amorphous SiO2 with 4.1 OH per nm², band of the bend of CH bonded to two C and Hf (mixed with the C-C stretch of CH bonded to two C and Hf; the 3rd highest in wavenumber of 6 such; 2 modes per cell) at the reacting site before the step O-H* + (O)2Hf(C5H5)(NMe2)* → (O)3Hf(C5H5)* + HNMe2 (earlier: HfCp(NMe2)3 binds at O-H and loses NMe2 as HNMe2, then the grafted group loses NMe2 as HNMe2 to another O-H), 1.5 nm² cell by PBEsol (remark: not checked against measurements; one small patch, and a learned potential made the glass; rough, from few k-points) -> in-plane IR intensity per cell (x + y) 0.8 km/mol